First-principles data

RPA@r2SCAN run on rhombohedral TeSe2 [R-3m, #166] finished: E − E(C2) = 78.18 meV per atom